Calculated properties

MS2 gives HfTa2SiGe (Pmc21) (remark: doubtful: it includes the strain energy of another functional's geometry) a formation energy referenced to the P4/mbm phases of HfTa2Si2 and HfTa2Ge2 of 1.156 meV per atom.